First-principles data

rhombohedral Ca2MgSi3 (R-3m)
functional: hybrid DFT (HSE06)
K0: 59 GPa

cubic Mo3O8W (Pm-3m)
functional: SevenNet-l3i5 (machine-learned potential)
max. Γ phonon freq. (computed cell): 650.1 cm⁻¹

hexagonal N6Nb5Ta (P-62m)
functional: PET-OMat-S (machine-learned potential)
heat of formation: -1.1 eV atom⁻¹

cubic AgInLa4S8 (F-43m)
functional: hybrid DFT (HSE06)
computed band-gap energy: 1.6 eV

α-GeTe, [11-20]–[1-100] shear strain: +1.8%
functional: DFT (r2SCAN)
remark: without LO-TO splitting
ω_max(Γ): 158 cm⁻¹
experiment: unstrained GeTe (rhombohedral, R3m): highest zone-centre phonon = 122 cm⁻¹ (A1 mode, Raman)

triclinic Br5ClIn2Tl2 (P1)
functional: PET-OMAD-S (machine-learned potential)
K0: 17 GPa

Rb2CdF6 (Fm-3m)
functional: AM05
remark: doubtful: a missing or small moment may come from starting with too little spin, or none
electronic DOS in a window of about ±0.2 eV centered on the Fermi energy: 1.046 states/eV per atom

tetragonal CdIn2Se4 (I4/m)
functional: DFT (r2SCAN)
computed band-gap energy: 1.4 eV
experiment: CdIn2Se4 (phase not stated): band gap = 1.55 eV (298 K)